Within MS-B86bl, Ta_Ca in orthorhombic CaZrO3 (1 out of 8) (remark: doubtful: it includes the strain energy of another functional's geometry) is found to have a ΔE_sub of 6.08 eV. Within r²SCAN+D3(BJ), an atomically thin sheet of Hf2TaSe6 in R-3 (number of layers: 4) is found to have an average nearest-neighbor distance ⟨dNN⟩ of 2.617 Å, a z_max − z_min of the atomic positions of 21.87 Å and a mean interlayer d-spacing of 6.229 Å. Within HSE06, the (0001) face of Ru2IrO6 in P-3m1 (8.2 Å slab) (remark: doubtful: it includes the strain energy of another functional's geometry) is found to have a surface energy γ of 1.38 J/m^2. Within WC, the (101) face of SrCa2Au3 in P4/mmm (6.9 Å slab) is found to have a work function Φ of 2.41 eV. Within GGA-PBEsol, Mn_Ni in awaruite (Ni3Fe) (1 out of 24) is found to have a near-Fermi-level density of states (DOS, window half-width ≈ 0.4 eV) of 0.894 states/eV per atom, a spin polarisation in the vicinity of the Fermi level of -50.56 %, a net μ_spin per cell of 40.06 μ_B and a maximum site-projected spin moment of 2.873 μ_B. Within HISS, the (10-10) face of beta2-Na2ThF6 (10.4 Å slab) is found to have an electron affinity (EA) of 0.75 eV. The (001) face of Ca2W2N5 in C2/m (11.4 Å slab) was studied in r²SCAN, where its average nearest-neighbor distance ⟨dNN⟩ equals 1.978 Å, its vertical distance between the film's topmost and bottommost nuclei equals 10.27 Å and its smallest interatomic separation equals 1.761 Å. Within HSE06, Ru3RhAl4 in I4/mmm is found to have a near-Fermi-level density of states (DOS, window half-width ≈ 0.4 eV) of 0.414 states/eV per atom.